{"compound": "Al2Me6 adsorbed on α-cristobalite SiO2(101) with 4.9 single silanols per nm²", "system": "coverage 0.61 per nm², intact", "method": "ωB97M-V//r²SCAN+rVV10", "remark": "the same calculation in r2SCAN+rVV10 missed its lab check; partly dissociated, with a bond stretched by over 18%", "adsorption energy (negative if bound) [eV]": -0.79}